According to r2SCAN+rVV10, a free-standing (001) film of 6 cation layers cut from monoclinic (P21/c) HfO2 (with 3 H2O taken up on each face per 26 Å² cell) (remark: not checked against measurements) has an in-plane surface stress τ in the direction of the 5.09 Å cell vector (positive in tension) of -1.07 N/m, an in-plane surface stress normal to the 5.09 Å lattice vector (positive = tensile) of 0.90 N/m and an absolute shear surface stress along the 5.09 Å lattice vector of 0.11 N/m.